Compound & Symmetry & System & Theory & Remark & ¹³⁹La isotropic hyperfine coupling constant [MHz] & Anisotropic ¹³⁹La hyperfine coupling constant b (A∥ = a + 2b) [MHz] \\
\hline
hexagonal La$_2$O$_3$ & P$\bar{3}$m1, No. 164 & Fe substitutional on La ($\mathrm{Fe_{La}}$), charge +3, spin 2, about C1 symmetry, nucleus: La with 7 O at 2.31 to 2.71 Å, 6.01 Å from the atom with the most spin & r2SCAN on HSE06 geometries & hardly checked against measurements for such a metal; this charge is never the stable one; a lower, rearranged state exists; the isotropic part lacks core polarization & 3.18 & 9.36 \\